DFT results

With PET-OMat-S (machine-learned potential), we obtain for tetragonal GaAlNi$_{2}$Mn$_{2}$Nb$_{2}$ in P$\bar{4}$m2, no. 115 an energy of mixing from NbMnNiAl and NbMnNiGa in the F-43m structure of -0.910 meV/atom.